crystal; symmetry; case; experiment; method; remark; result
cubic Heusler GaMn3; -; -; GaMn3 (cubic D0_3, Fm-3m): saturation moment per atom 0.133 μB (film, 300 K, on V-buffered MgO, possible atomic disorder); hybrid DFT (HSE06); -; magnetic moment per atom 1.0 μ_B/atom
Ti-Pt-Al compound TiPt3Al5; No. 44; +3% [100] uniaxial strain; -; LAK; -; density of states within about 0.2 eV of the Fermi energy 0.515 states/eV per atom
Y2SiWO8; I-4; -; -; MACE-MPA-0 (machine-learned potential); -; volume per atom 12 Å³/atom
titanium cobalt iridium silicide (TiCo2IrSi5); No. 156; ε_biax = +0.5% in the (0001) plane; -; MS-PBEl; -; volume per atom 14 Å³/atom
Hf-Ni-Ga compound HfNiGa2; No. 63; -; -; DFT (r2SCAN); -; "volumetric mass density 10.43 g/cm3; ⟨d_NN⟩ 2.481 angstrom; length of lattice vector a 4.030 angstrom; lattice parameter b 9.484 angstrom; cell length c 6.274 angstrom; average nearest-neighbor distance at the 9-coordinate Ni site 2.576 angstrom"
Cd7BeS6Se2; P3m1; +2% biaxial strain in the (11-20) plane, other dimensions held; -; hybrid DFT (HSE06); -; "calculated minimum direct band gap 1.491 eV; direction-averaged in-plane stress σ_ip (positive for tension) 2.506 GPa"
Ni-Fe-Pt compound NiFe8Pt; No. 65; -; -; DFT (PBEsol); -; volume per atom 11 Å³/atom
cesium sodium gold antimonide (CsNa2Au3Sb2); No. 166; -; -; WC; -; calculated minimum direct band gap 0.164 eV
Ti-Pd compound TiPd7; No. 187; -; -; r2SCAN+rVV10; doubtful: it includes the strain energy of another functional's geometry; E_f -0.3 eV atom⁻¹
Sc-Hf-Ir-Co compound ScHfIrCo; No. 216; -; -; DFT (LDA); -; magnetic moment per atom 0.1 μ_B/atom
V2Pt3; Immm; +1.5% biaxial strain in the (100) plane; -; AM05; -; density of states within about 0.2 eV of the Fermi energy 0.840 states/eV per atom
C14H14N4O6; No. 2; -; -; DD-RSH-CAM; -; calculated bandgap energy 6.0 eV